Task: estimate the RPBE result for dangling bond on a germanium atom with two Ge and one O nearest neighbors, in the vicinity of the GeO2/Ge(001) interface (0.9 Å into the Ge from interface 1, total charge 0, reaction: Ge-H + H2O → Ge-OH + H2) (remark: one path at one site in one model; an end point may not be fully relaxed; more than one step, with one saddle converged; not checked against measurements).
Answer: energy of the transition state relative to the neutral passivated site alone and H2O in the gas 1.74 eV

Q: What does r²SCAN give for a Si dangling bond (backed by two C and one N) near the interface of nitrided SiO2 on 4H-SiC(11-20) (0.6 Å into the 4H-SiC from interface 1, total charge 0, reaction: Si-F + H2O → Si-OH + HF) (remark: one path at one site in one model; an end point may not be fully relaxed; not checked against measurements)?
A: The energy of the transition state relative to the neutral passivated site alone and H2O in the gas is 1.50 eV and the energy of the final state relative to the neutral passivated site alone and H2O in the gas is 1.08 eV.